Formula; Symmetry; Case; Theory; Remark; Result
the aqueous cleavage of the Si-H bond of SiH(NH2)2-H (a cluster model of hydrogen-rich nitride or polysilazane) by HF; -; 3 further explicit waters, etchant at 1 mol/L, associative path; LC-ωPBE-D3(BJ)/SMD//B3LYP-D4; "this method missed its lab check; the change with temperature is unreliable; probably overstates the barrier, as another protonated group would leave first"; log10 of the Eyring rate per bond in s⁻¹ (80 °C, 1 mol/L of etchant) -0.1
reaction Mo((CH3)3CN)2(N(CH3)2)2* → Mo((CH3)3CN)2(CH3NCH2)(N(CH3)2)* + H* on Mo(321) precovered with 1.8 (CH3)3CN per nm²; -; 1.67 nm² cell; r²SCAN+rVV10//rev-vdW-DF2; the same calculation in rev-vdW-DF2 missed its lab check on clean surfaces' barriers; energy of the transition state relative to the gas-phase reactant -3.76 eV
amorphous oxide of In and Ga in the atomic ratio 2:1; -; "Ga atom (bonded to 5 O; 3.99 Å from the defect) at an O vacancy (charge 0; the missing O was bonded to 4 In; nearest metals In at 1.6 Å, In at 2.2 Å, In at 2.2 Å, In at 2.6 Å and In at 3.6 Å)"; DFT (r2SCAN); "such values missed their lab check; a learned potential made the glass"; "quadrupole coupling C_Q of ⁷¹Ga -28.1 MHz; field-gradient asymmetry η 0.22"
HfO2(-111) (monoclinic, hydroxylated, terminal OH 2.3/nm², bridging OH 2.3/nm²); -; "band of the bend of OH bonded to two Hf (the highest in wavenumber of 4 such; one mode per cell) at the reacting site after the step O-H* + SiH3(NSi2H6) → O-SiH3* + disilazane, 1.3 nm² cell"; r²SCAN+rVV10; "not checked against measurements; the product may have lower forms"; infrared intensity (per cell, field normal to the surface) 1.7 km/mol
Nd-doped polar orthorhombic HfO2 (Pca2₁) with Nd on 6.25% of cation sites and charge-compensating vacancies on 1.56% of O sites; -; clamped to the polar phase's (111) plane at +2% biaxial strain, in its own lowest orientation, one quasi-random Hf30Nd2O63 cell; DFT (PBEsol); not checked against measurements; energy relative to the polar Pca21 film 0.0 meV per formula unit
boron arsenide; F-43m, #216; In substituting for B at the B core of a 90° Shockley partial, Burgers vector 1/6⟨112⟩, line along ⟨110⟩, glide plane (111), core structure: glide set, with the double-period reconstruction, one defect per 13.5 Å of line; HSE06 on r²SCAN geometries; not checked against measurements; "most stable charge state (at the core, Fermi level at mid-gap) 0.00 e; most stable charge state (in the bulk, Fermi level at mid-gap) 0.00 e; transition level above the bulk valence band (+1/0, at the core) 0.21 eV"
C2H2* dissociating into CHC* and H* on Ru/Si-terminated RuSi (CsCl type) (110) precovered with 9.3 SiCl per square nanometre; -; 0.97 nm² cell; harmonic transition-state theory on r²SCAN+rVV10//rev-vdW-DF2; "the same calculation in rev-vdW-DF2 missed its lab check on clean surfaces' barriers; the surface itself rearranges; the layer rearranges into a lower form than its reference; the layer has a lower arrangement that the search missed"; "log10 of the forward rate constant in s⁻¹ (200 °C) -1.4; log10 of the forward rate constant in s⁻¹ (300 °C) 1.1; log10 of the forward rate constant in s⁻¹ (400 °C) 3.0"
diamond cubic silicon; -; W_Si, charge -1, spin 1/2, about D2d symmetry, nucleus: Si with 3 Si at 2.35 to 2.36 Å and 1 W at 2.41 Å, 2.41 Å from the atom with the most spin, mean of 4 alike; PBEsol on HSE06 geometries; -; net spin on the atom (in its Voronoi cell) 0.026 electrons
polar Pca2₁ phase of Hf0.5Zr0.5O2 with 12.5 cat.% Ti; -; (001) film at +2% biaxial strain, one quasi-random Hf14Zr14Ti4O64 cell, lowest unconstrained path found for polarization reversal in 32 formula units; r²SCAN+rVV10; "not checked against measurements; the path passes a structure below both polar states; its saddle is one of uniform reversal"; switching barrier 0.8 meV per formula unit
Si_1 on Ta(100); -; -; r²SCAN+rVV10; -; "distance to the nearest Ta atom (at its lowest site) 2.60 Å; height above the clean surface's outermost atom (at its lowest site) 1.27 Å; Bader charge (at its lowest site) -1.16 e; magnitude of its Hirshfeld spin moment (at its lowest site) 0.00 μB"
HF2⁻ attack on a SiF3-NHCH3 cluster representing SiCN with Si–N bond rupture in aqueous medium; -; 3 further explicit waters, etchant at 1 mol/L, associative path; ωB97M-V/SMD//B3LYP-D4; "this method missed its lab check; no saddle was found, so a constrained structure stands in for it; in ωB97M-V/SMD it lies below a neighboring minimum, so is no barrier from that side"; Gibbs energy of the first transition state relative to the separated reactants (Si-F forms, 25 °C) 24.5 kJ/mol
bilayer of HfSSe (S-Hf-Se from the bottom) on GaSe with its upper layer shifted 5/12 of the cell's long diagonal from AbbA AbC stacking; -; sites lettered from the bottom, anions in capitals, strained to a common lattice, AbbA BcA is at 1/3; r²SCAN+rVV10; not checked against measurements; "energy relative to AbbA BcA stacking 9.06 meV per unit cell; interlayer spacing between the facing atomic planes 3.235 Å; electrostatic potential step (vacuum above minus below) -83.4 mV"